According to vdW-DF-C09, ZrTi$_{5}$AlAs$_{2}$ in Amm2 (remark: doubtful: it includes the strain energy of another functional's geometry) has a formation energy of -0.6 eV per atom. At the DFT (PBEsol) level, Ti$_{3}$Ru in P4/mmm shows a formation energy of -0.4 eV per atom.